Within r2SCAN, AuIr2Mn3 (P4/mmm) is found to have a mass density of 14.24 g/cc, a cohesive energy per atom of 4.99 eV/atom and a total DOS at the Fermi energy of 0.414 per eV per atom.
Within r2SCAN+rVV10, Cd(OH)2·4H2O (P1) is found to have a calculated energy gap of 3.4 eV.
As2Be3Mn4Te4 (P-4m2) was studied in r2SCAN+rVV10, where its mass density equals 5.21 g/cc and its cohesive energy per atom equals 3.61 eV/atom.
Within r2SCAN+D4, H2OSi (I4_1) is found to have a mean atomic volume of 13 Å³ per atom.
Within r2SCAN+D4, HfNbO4 (P-1) is found to have a mass density of 7.74 g/cc.
AuCl6Cs2I (P2_1/c) was studied in r2SCAN+rVV10, where its rigidity modulus equals 4 GPa and its Young modulus equals 11 GPa.
Zn2SiO4 (R-3) was studied in r2SCAN, where its calculated smallest valence-to-conduction band separation at the same k-point equals 3.49 eV. In the lab, it shows a band gap of 5.4 eV (willemite).
BrCl5OP2 (P-1) was studied in r2SCAN+D4, where its formation energy per atom equals -1.0 eV/atom.